Simulation summary

Interstitial H next to interstitial H in hexagonal La2O3 (P-3m1) (charge 0, C2h symmetry) was studied in PBEsol at r²SCAN's lattice, where its H–H bond length at the defect equals 0.775 Å.